Computed values

At the GFN1-xTB (tight binding) level, Ga<sub>2</sub>Al<sub>2</sub>AsP<sub>2</sub>Sb [Pm] shows a transverse wave speed c<sub>T</sub> in a polycrystalline solid of 2.750 km s⁻¹ and a Debye temperature from elastic constants of 320.8 K.